Compound, System, Theory, Remark, Result
the aqueous cleavage of the Ga-N bond of Ga(OH)2(H2O)-NHGa(OH)2(H2O) (a cluster model of GaN) by H2SO4, "3 further explicit waters, etchant at 1 mol/L, its parts already together, a path on which the metal first binds the new group", B3LYP-D4/C-PCM, "this method missed its lab check; the metal has fewer neighbors than in many solids, so may react far more easily than its film; the metal may hold too few waters; ωB97M-V's barriers on metals are below measured ones; forms with a further bridge, which can be much lower, were left out", G(top) − G(bottom) at 25 °C for the two points that set the ωB97M-V barrier 69.3 kJ/mol
Cu interstitial near the SiO2/Si(001) interface (model 2), "2.7 Å into the Si from interface 1, bonded to 1 O + 6 Si at charge +1, bonded to 1 O + 1 Si at charge -1, Fermi level at the VBM of Si, against fcc Cu", HSE06, one site in one model; includes a wider rearrangement of the stack; its depth differs with its charge; a hybrid's energy for a metal is a doubtful reference; not checked against measurements, "formation energy, charge state -1 2.68 eV"
α-cristobalite SiO2(101) with 4.9 single silanols per nm², "band of the O-H stretch of OH bonded to Hf and Si (one mode per cell) at the reacting site before the step O-Hf(OMe)3* + H2O → O-Hf(OH)(OMe)2* + MeOH (earlier: Hf(OMe)4 monomer binds at O-H and loses OMe as MeOH), 1.6 nm² cell", r2SCAN+rVV10, not checked against measurements, IIR per cell (E ⊥ surface) 14 km/mol
reactant complex of the gas-phase ligand exchange BHCl2 + BH3 → BH2Cl + BH2Cl, singlet, ωB97M-V//ωB97X-D3(BJ), not checked against measurements, ΔH(298 K) relative to separated reactants -95.0 kJ/mol
amorphous In-Ga-Zn oxide (In:Ga:Zn = 2:1:1), "Zn atom (bonded to 4 O at 1.91 to 2.04 Å), defect-free, quenched sample 8", r2SCAN with semicore states, such values missed their lab check; a learned potential made the glass, zinc-67 quadrupolar coupling C_Q 14.1 MHz
Hf3≡O• dangling bond near the a-HfO2/1L WS2 interface, "1.8 Å into the amorphous HfO2 from interface 1, total charge 0, reaction: O-H + H′2 → O-H′ + HH′", HISS + transition-state theory with a kT/h prefactor, "one path at one site in one model; an end point may not be fully relaxed; more than one step, with one saddle converged; not checked against measurements", "log10(k_reverse [s⁻¹]) at 125 °C, incl. ZPE -0.9; log10(k_reverse [s⁻¹]) at 400 °C, incl. ZPE 5.0"
"(Y, P) co-doped monoclinic HfO2 (P21/c) with 6.25% Y and 6.25% P on the cation sites", "stress-free, one quasi-random Hf28Y2P2O64 cell", HSE06, -, mean static k value at fixed strain 17.1; smallest eigenvalue of the static εr tensor at zero strain change 14.4; middle eigenvalue of the static dielectric tensor at fixed strain 16.3; highest principal component of the static clamped-strain permittivity 20.5
bare (111)-oriented rhodium surface, "C atom (in a molecule with no bond to the surface; bonded to 2 H, C and Ga; one of 3 alike) of intact adsorbed GaEt3, coverage 1.01 per nm²", r2SCAN ΔSCF on r2SCAN+rVV10 geometries, "not checked against measurements; at best metastable, as a reacted form is lower", "initial-state part of the C 1s shift (relative to C bonded to 2 H, C and Ga in gaseous GaEt3, after adding the adsorbate-free surface's work function) 1.79 eV"